Computed values

Zr₃GeO₈ (Amm2, no. 38), constrained to the Zr₃HfO₈ lattice / HSE06@PBE / calculated Eg (direct): 3.760 eV